Computed values

Within r²SCAN, silver at the lead position in Pd₆ZnPb (P4/mmm) (substituted fraction x = 1/4) is found to have an energy of substitution of 1.05 eV.
AgIn (P3m1) was studied in LDA (remark: doubtful), where its electronic density of states near the Fermi level (within about 0.2 eV) equals 0.315 states/eV per atom.
Within GGA-PBEsol, NaLiN₂O₆ (R3̄) is found to have an isotropic aggregate V_S of 2.894 km/s and a Θ_D (elastic) of 433.6 K.
Within GGA-PBE, the (100) facet of TiSiO₄ (titanium orthosilicate) (Cmmm) (thickness t = 15.7 Å) is found to have an IP of 7.47 eV.
Within PET-OMat-S (machine-learned potential), a NiCu(112̄0) slab (P6̄m2) (thickness t = 4.9 Å) is found to have a γ_surf of 2.11 J/m2.
Within GGA-PBE, indium at the germanium position (site 1 of 2) in CdGeAs₂ (cadmium germanium arsenide) (Amm2) (with 12.5% indium) (remark: doubtful: the average over energy may be far from the value at the Fermi level itself, and can even change the other way) is found to have an electronic density of states near the Fermi level (within about 0.4 eV) of 0.266 states/eV per atom.
Within GGA-PBE, an Al₅P₃Sb₂(112̄0) slab (R3m) (thickness t = 6.1 Å) is found to have a mean distance to the closest neighbouring atom of 2.424 angstrom, a separation of the film's two opposite outermost atomic planes of 5.008 angstrom and a min. internuclear distance of 2.332 angstrom.
Within GGA-PBEsol, carbon at the nitrogen position in ZrMoN₂ (P6̄m2) (substituted fraction x = 1/18) is found to have an electronic density of states near the Fermi level (within about 0.4 eV) of 0.517 states/eV per atom.
Within LDA, a neutral boron vacancy (next to 2 As and 2 P) in B₃P₂As (I4̄m2) (30-atom cell, μ_i = μ_i(pure element)) (remark: doubtful: it includes the strain energy of another functional's geometry) is found to have an E_form of 3.34 eV.
Cd₄ZnS₂Te₃ (Cm) was studied in HSE06@PBE, where its calculated width of the largest electronic gap close to E_F equals 0.761 eV and its calculated energy gap between occupied and unoccupied states equals 0.761 eV.
The (112̄0) facet of alpha-alane (aluminum hydride) (thickness t = 4.4 Å) was studied in r²SCAN (remark: doubtful: it includes the strain energy of another functional's geometry), where its γ_surf equals 0.68 J/m2.
Within LDA, Ge₃C (R3m) is found to have an a-axis lattice constant of 3.574 angstrom and a unit cell dimension c of 18.04 angstrom.
The (0001) facet of LuOF (lutetium oxyfluoride) (R3̄m) (thickness t = 18.6 Å) was studied in LDA (VWN) (remark: doubtful: it includes the strain energy of another functional's geometry), where its γ_surf equals 1.41 J/m2.
Within GGA-PBEsol, Ca₄Hf₃ZrTe₁₂ (P1̄) is found to have an average distance between Zr and its 6 nearest neighbours of 2.868 angstrom.
Ga₂NAs (R3m) was studied in GGA-PBEsol, where its a-axis lattice constant equals 3.574 angstrom, its unit cell dimension c equals 18.05 angstrom, its density ρ equals 5.698 g/cm³, its mean distance to the closest neighbouring atom equals 2.089 angstrom and its min. internuclear distance equals 1.946 angstrom.
Within r²SCAN, C substituting for Si (site 2 of 2) in R8 Si (R-3) (1 in 32) (remark: doubtful) is found to have an energy of substitution of 1.68 eV.